Ba2LaTaO6 (C2/m), (010) surface, 6.0 Å film by DFT (PBEsol) -> E_vac − E_CBM 2.3 eV
HfRhSi (P-62m) by DFT (r2SCAN) -> density of states within about 0.4 eV of the Fermi energy 0.506 states/eV per atom
Mo2W(001) slab (Fmmm), t_film = 6.7 Å by EAM (force field) -> surface energy 2.1 J/m²
HfZrC2 (P4/mmm), neutral C vacancy (next to 2 Hf and 4 Zr), 32-atom cell by DFT (PBE) -> average outward relaxation of the first-neighbor shell around the defect 0.079 angstrom, max. displacement of host atoms 0.091 angstrom
SnGeSi2O8 (C2), neutral O vacancy (site 2 of 4), relative to the pure elements, supercell of 24 atoms by DFT (PBE) -> formation energy E_f 3.3 eV
antimony (Sb), (0001) slab, thickness of about 15 Å, with substitution of the outermost Sb by As by DFT (PBEsol) -> mean nearest-neighbour (NN) spacing 2.866 angstrom, thickness between the outermost atoms 12.18 angstrom, nearest-neighbour distance from a substitution site to the rest of the slab 2.808 angstrom
SnCu3, (0001) slab, ~8 Å thick by WC -> density of states within about 0.2 eV of the Fermi energy 0.283 states/eV per atom
Zn2Mg2S3Se (P3m1), neutral antisite Mg on the Zn sublattice (next to 1 S and 3 Se), 32-atom simulation cell by DFT (PBEsol) -> average outward relaxation of the first-neighbor shell around the defect 0.079 angstrom, max. displacement of host atoms 0.118 angstrom
NbTa5C6 (P2/m), Ti dopant on a Ta site (site 3 of 3), sublattice concentration 1/10 by PET-OMAD-S (machine-learned potential) -> substitution energy E_sub -0.9 eV
SnZnAsP(010) slab (Cc), t_film = 8.1 Å by WC (remark: doubtful: it includes the strain energy of another functional's geometry) -> surface energy 0.7 J/m²
LiNa2F3(10-10) slab (P-3m1), t_film = 5.5 Å by HSE06@PBE -> computed E_gap 7.8 eV
Co3NiSi8 (Pm-3m), Al substituting for Si, 1 in 16 by DFT (PBE) -> density of states within about 0.4 eV of the Fermi energy 0.308 states/eV per atom
TaNbAsP (Cm) by DFT (PBE) -> unit-cell parameter a 12.07 angstrom, b 3.404 angstrom, c-axis length 6.812 angstrom, angle β between the conventional lattice vectors a and c 106.2 deg
MoW3Se8 (P-6m2), neutral antisite Se on the W sublattice (site 1 of 2), 36-atom simulation cell by PBE+D3(BJ) -> average outward relaxation of the first-neighbor shell around the defect 0.127 angstrom, max. displacement of host atoms 0.179 angstrom
WNbS4 (Cm) by PBE+D3(BJ) -> unit-cell parameter a 11.91 angstrom, b 3.230 angstrom, c-axis length 5.608 angstrom, calculated density 6.316 g cm⁻³, mean nearest-neighbour (NN) spacing 2.417 angstrom, angle β between the conventional lattice vectors a and c 99.17 deg
Ti2HfSe6, neutral Hf vacancy in a sheet, 36-atom simulation cell by DFT (PBEsol) -> thickness between the outermost atoms 3.145 angstrom, average outward relaxation of the first-neighbor shell around the defect -0.065 angstrom, max. displacement of host atoms 0.086 angstrom